PET-OMat corrected by r²SCAN run on terbium orthovanadate (I41/amd, tetragonal) finished: size of the mean linear thermal expansion from 300 to 1200 K = 6.2 10⁻⁶/K, difference between the largest and the smallest expansion along the cell's axes, from 300 K to 1200 K, in dynamics under a potential corrected by DFT = 7.6 10⁻⁶/K